| compound | symmetry | system | functional | remark | result |
|---|---|---|---|---|---|
| amorphous In-Ga-O with In:Ga = 2:1 | - | O atom (bonded to 2 In and 1 Ga at 1.87 to 2.10 Å), defect-free, melt-quenched sample 4 | HSE06 on r2SCAN geometries | such values missed their lab check; a learned potential made the glass | ¹⁷O quadrupole coupling C_Q (eQV_zz/h) 5.51 MHz |
| amorphous In-Ga-O with In:Ga = 3:1 | - | In atom (bonded to 5 O; to 6 O without the defect; 2.49 Å from the defect) at an O vacancy (charge +2; the missing O was bonded to 2 In and 1 Ga; nearest metals Ga at 2.1 Å, In at 2.5 Å, In at 2.7 Å, In at 3.1 Å and In at 3.2 Å) | HSE06 on r2SCAN geometries | such values missed their lab check, which had only other elements; a learned potential made the glass | ¹¹⁵In NQCC (C_Q) -293 MHz |
| bare β-Si3N4(0001) | - | O atom (bonded to C; O-C 1.14 Å; one of 3 alike) of intact adsorbed Mo(CO)6, coverage 0.67 per nm² | HSE06 ΔSCF on r2SCAN+rVV10 geometries | its lab check passed, but had no case like this; the surface is metastable, as it has a lower form; at best metastable, as a reacted form is lower | O 1s core-level binding energy (CLBE, from the surface's pre-adsorption vacuum level, aligned to one measured peak) 538.93 eV |
| amorphous Ga-Zn oxide (Ga:Zn = 2:1) | - | Ga atom (bonded to 4 O at 1.81 to 1.95 Å), defect-free, quenched sample 6 | HSE06 on r2SCAN geometries | such values missed their lab check; a learned potential made the glass | ⁷¹Ga quadrupole coupling C_Q (eQV_zz/h) 23.7 MHz |
| alpha-SnO | P4/nmm | Y on Sn's site, charge +1, atom: O with 1 Y at 2.21 Å and 3 Sn at 2.21 to 2.26 Å, 2.2 Å from the defect | PBEsol ΔSCF on r2SCAN geometries | such values missed their lab check | change in oxygen 1s binding energy from its perfect-crystal value 0.21 eV |
| nickel disilicide | Fm-3m | Be dissolved, chemical potentials bounded by the elemental phases or spontaneous vacancy formation, competing compounds not considered | DFT-r2SCAN | not checked against measurements | equilibrium interstitial diffusion activation energy Q in the Ni-rich limit, measured from its lowest-energy site 4.63 eV; equilibrium interstitial diffusion activation energy Q in the Si-rich limit, measured from its lowest-energy site 4.46 eV |
| ordered Mg0.75Cd0.25Te | P-43m | Cu dopant on a Mg site, atomically ordered alloy | DFT-HSE06 | this method missed its lab check | lowest stable charge state -1 e |
| Ni at the coincidence interface of Cu(111) with two sheets of graphene | - | one solute atom per 0.66 nm², matched at 12:13 surface cells, rotated by 16.1°, graphene strained by -1.5% and -1.5% | r2SCAN+rVV10 | not checked against measurements; an idealized interface, with no sites tried inside the graphene | free-surface segregation energy from a substitutional site in bulk Cu (negative if bound) (solute on the graphene fracture surface) 3.74 eV |
| PtF6 adsorbed on Si-terminated PtSi(011) (b < a < c) precovered with 2.5 H nm⁻² | - | simulation cell of 1.58 nm² in the surface plane | RPBE//rev-vdW-DF2 | the same calculation in rev-vdW-DF2 missed its lab check on clean surfaces; it may split as it lands | ΔE_ads (negative for stable adsorption) -5.62 eV |
| glassy La2O3 | - | reaction La-O + H2O → La-OH + H-O of one molecule with one La-O bond, lowest obtained in a survey of bonds of the same type | rev-vdW-DF2 on r2SCAN+rVV10 geometries | the same calculation in r2SCAN+rVV10 missed its lab check on reaction energies; a learned potential made the glass; the search is unsure in glasses with a metal; the attacked bond doesn't fully break | E(product) − E(empty glass) − E(free molecule) -1.89 eV |
| amorphous In-Zn-O with In:Zn = 2:1 | - | In atom (bonded to 6 O; 3.67 Å from the defect) at an O vacancy (charge +2; the missing O was bonded to 2 In and 2 Zn; nearest metals Zn at 2.1 Å, In at 2.4 Å, Zn at 2.5 Å, In at 2.7 Å and In at 3.2 Å) | DFT-r2SCAN | such values missed their lab check, which had only other elements; a learned potential made the glass | ¹¹⁵In NQCC (C_Q) 110 MHz; electric field gradient asymmetry parameter 0.47 |
| Ir(111) with no preadsorbed species | - | band of the in-plane vibration of H bonded to three Ir (the higher in wavenumber of 2 such; one mode per cell) at the reacting site before the step OMe* + H* → MeOH (earlier: MeOH dissociates at a bond to H), lateral cell size 1.0 nm² | r2SCAN+rVV10 | such values missed their lab check in r2SCAN+rVV10 | harmonic frequency 719 1/cm; harmonic wavenumber with deuterium substituted for hydrogen 509 1/cm |
| alpha-Al2O3 | R-3c | Au on Al's site, net spin 1 μB at charge +1 and 2 μB at charge 0 | DFT-r2SCAN | the carrier changes its orbital on the way; such barriers missed their lab check, and real ones can be far lower | Marcus-theory energy barrier to hole capture, initial charge 0 0.07 eV |
| Hf on Al's site near the interface of amorphous HfO2 on amorphous Al2O3 | - | 1.1 Å into the amorphous Al2O3 from interface 1, at a site bonded to 5 O | DFT-HSE06 | one site in one model; a metastable level; not converged with the cell's size; this method missed its lab check; includes rebonding | ε_vert(-1→0) − E_VBM(a-HfO2) 3.07 eV; Franck-Condon relaxation energy in charge state 0 after the vertical transition from -1 1.48 eV; mass-weighted distortion ΔQ (0/-1) 19.0 amu^½ Å |
| alpha-tellurium dioxide | P41212 | Au dopant on a Te site | DFT-r2SCAN | - | minimum Au–O interatomic distance in charge state -3 2.04 Å; Au off-site displacement, q = -3 0.98 Å; minimum Au–O interatomic distance in charge state -5 2.10 Å; Au off-site displacement, q = -5 0.90 Å |
| ZnF2 (110) with one ZnF2 unit added | - | reaction Zn* + 2 F* + Si(CH3)3(OCH3)(g) → ZnF(OCH3)(g) + SiF(CH3)3(g) at the added Zn atom (originally bonded to 5 F), lateral cell area of 1.65 nm² | ωB97M-V//r2SCAN+rVV10 | r2SCAN+rVV10 missed its lab check on which materials etch | overall reaction energy per removed atom 2.28 eV |